[DFT-r2SCAN] RbSiH2 (C2): lowest ω_opt(Γ) (< 0 if imaginary) = 56.67 cm⁻¹, mean electronic dielectric constant ε∞ = 3.181, long-wavelength index of refraction (isotropic average) = 1.784
[PET-MAD-S 1.6+D3(BJ) (machine-learned potential)] Hf2S3Se (Pm), -2.25% biaxial strain in the (100) plane: lowest ω_opt(Γ) (< 0 if imaginary) = 61.38 cm⁻¹
[DFT-r2SCAN] Ba2P2O7 (C2/m), on the lattice of Sr2P2O7: lowest ω_opt(Γ) (< 0 if imaginary) = -103.8 cm⁻¹, mean electronic dielectric constant ε∞ = 2.851, long-wavelength index of refraction (isotropic average) = 1.688
[DFT-r2SCAN] CaZn7O8 (P3m1), +0.75% biaxial strain in the (10-10) plane: lowest ω_opt(Γ) (< 0 if imaginary) = 84.11 cm⁻¹, mean electronic dielectric constant ε∞ = 4.166, long-wavelength index of refraction (isotropic average) = 2.041
[DFT-HSE06] brookite TiO2 (Pbca), +2.25% shear strain between [100] and [001]: lowest ω_opt(Γ) (< 0 if imaginary) = 118.4 cm⁻¹
[HSE06+D3] SeS (P1): lowest ω_opt(Γ) (< 0 if imaginary) = 51.24 cm⁻¹
[DFT-r2SCAN] In2Ga3As4Bi (I-4m2) (remark: metallic, and in good metals electrons carry most of the heat; the lattice part leaves out scattering by electrons, so may be too high): lowest ω_opt(Γ) (< 0 if imaginary) = 20.47 cm⁻¹, isotropic average of the lattice thermal conductivity tensor at 300 K = 4.469 W/(m K), κph(300 K) perpendicular to the c axis = 5.826 W/(m K), κl,avg (300 K, no isotope scattering) = 4.518 W/(m K)
[DFT-r2SCAN] PbCdSnS3 (P3m1), -1.5% biaxial strain in the (0001) plane: lowest ω_opt(Γ) (< 0 if imaginary) = 49.28 cm⁻¹